Task: estimate the HSE06 result for the (311) surface plane of Ba-Bi compound BaBi3 (Pm-3m, #221) (film thickness 7.6 Å).
Answer: work function 3.53 eV

Q: What does r²SCAN give for the (10-11) surface of RuNi2Cu2 (R-3m) (6.6 Å film)?
A: The work function is 4.70 eV.

Q: What does HSE06 give for the (110) surface plane of Ti-Ru-Sn compound Ti4Ru5Sn (P4/mmm, #123) (film thickness 8.7 Å)?
A: The work function is 4.50 eV.

Task: estimate the N12 result for the (100) surface plane of Ti8Si (titanium silicide) (I4/mmm, #139) (film thickness 17.2 Å).
Answer: work function 3.28 eV

Task: estimate the PBEsol result for the (10-10) surface plane of Ti-Mo-Al compound Ti3Mo3Al2 (R32, #155) (film thickness 10.2 Å).
Answer: work function 4.03 eV

Q: What does PBEsol give for the (110) surface plane of cubic Mn2FeGa (film thickness 6.0 Å) (remark: doubtful)?
A: The work function is 4.84 eV.

Task: estimate the r²SCAN result for a (0001) surface slab of Mg-Ag compound MgAg3 (approximately 7 Å thick, with Zn on the outermost Ag sites).
Answer: work function 4.29 eV

Q: What does r2SCAN+SOC give for the (100) surface plane of Ca-Pd-Bi compound CaPdBi (Pnma, #62) (film thickness 3.7 Å)?
A: The work function is 3.48 eV.

Task: estimate the r²SCAN result for the (010) surface of FeTi2Si2 (C2/m) (5.6 Å film).
Answer: work function 4.36 eV

Task: estimate the PBEsol result for the (111) surface plane of Zr2Ir6B (zirconium iridium boride) (Fm-3m, #225) (film thickness 9.3 Å).
Answer: work function 5.23 eV

Q: What does PBEsol give for a (110) film of CaLa4Au5 (about 10 Å thick ({110} on the underlying cubic axes), with Sr for the outermost Ca)?
A: The work function is 2.78 eV.

Q: What does r²SCAN give for the (100) surface of NpAl4 (Imma) (4.4 Å film) (remark: not the ground state)?
A: The work function is 3.57 eV.